First-principles data

| Formula | Symmetry | Case | Theory | Remark | Result |
|---|---|---|---|---|---|
| orthorhombic PbS2Se2Sn5Te2 | Amm2 | - | HSE06 | - | ρ 6.128 g/cm³; mean nearest-neighbour (NN) spacing 2.831 angstrom; lattice parameter a 6.111 angstrom; cell length b 6.111 angstrom; cell length c 18.55 angstrom; mean nearest-neighbour (NN) distance of lead for a coordination number of 6 3.089 angstrom |
| ZrTi | P-6m2 | 3 + 3 superlattice | vdW-DF-C09 | - | DOS within ~0.4 eV of EF 1.290 states/eV per atom |
| trigonal AlBNP | P3m1 | +0.75% biaxial strain in the (0001) plane | HSE12s | - | theoretical band gap Eg 2.20 eV |
| tetragonal AgCaIn | I4/mmm | - | PET-OMat-S (machine-learned potential) | - | compression modulus 41 GPa |
| ScIr3Al2 | P4/mmm | - | OFR2 | - | formation enthalpy -0.97 eV per atom |
| triclinic AlIn2LuSSe5 | P1 | - | r²SCAN | - | ρ 5.905 g/cm³; mean nearest-neighbour (NN) spacing 2.561 angstrom; lattice parameter a 6.735 angstrom; cell length b 6.771 angstrom; cell length c 7.208 angstrom; mean nearest-neighbour (NN) distance of sulfur for a coordination number of 4 2.638 angstrom |
| Cs2KRbTe2 | P-4m2 | - | HSE03+SOC | doubtful | reciprocal of the direction-averaged inverse hole effective mass 2.519 mₑ |
| orthorhombic AgBaPdSr | Amm2 | -1% biaxial strain in the (001) plane | MS1 | - | DOS within ~0.2 eV of EF 0.502 states/eV per atom; average Fermi velocity 5.064 10⁵ m/s; strain energy 1.082 meV atom⁻¹; mean in-plane stress (negative in compression) -0.518 GPa |
| monoclinic BrCl5Cs2Pb2 | Cm | - | PBEsol | - | volume per atom 33.8 Å^3/atom |
| rhombohedral CaClNaSe | R3m | - | PBEsol | - | minimum optical phonon frequency ω_min at the Γ point (imaginary modes negative) 101.2 1/cm; mean electronic dielectric constant ε∞ 3.902; direction-averaged lattice contribution to the thermal conductivity at 300 K 1.511 W/m-K; phonon thermal conductivity κph in the plane normal to c at 300 K 1.809 W/m-K; κL along the c axis at 300 K 0.916 W/m-K; isotopically pure lattice thermal conductivity κ_pure at 300 K, averaged over x, y and z 1.521 W/m-K |
| monoclinic CuLiP2 | C2/m | - | HSE06 | - | mean bond length between the Cu site and its 2 nearest neighbours 2.233 angstrom |
| tetragonal HfRuSc4 | P4/mmm | - | TM | - | DOS within ~0.2 eV of EF 1.012 states/eV per atom |